the product complex of the gas-phase protolysis Rh(CH2CHCH2)(CO)2 + CH3OH → Rh(CH3O)(CO)2 + CH3CHCH2 (singlet) was studied in ωB97X-D3(BJ), where its interatomic distance R(Rh-C) for the bond cleaved during the reaction equals 2.29 Å, its Mayer bond order of the Rh–C bond broken in the reaction equals 0.81, its interatomic distance R(H-O) for the bond cleaved during the reaction equals 4.27 Å, its Mayer bond order of the H–O bond broken in the reaction equals 0.00, its d(Rh–O) for the bond formed by the reaction equals 1.96 Å and its Mayer bond order of the Rh–O bond formed in the reaction equals 0.61.